Computed values

1. Lu3Co11B4 (P6/mmm): r2SCAN+DMFT at 600 K with a fixed double counting, paramagnetic paramagnet's gap by DMFT 0.0 eV, largest instantaneous local moment along one axis by DMFT 1.55 μB, paramagnet's largest lasting local moment along one axis by DMFT 0.78 μB
2. Cu3V2O8(1-10) slab (P-1): r²SCAN surface energy 0.6 J/m²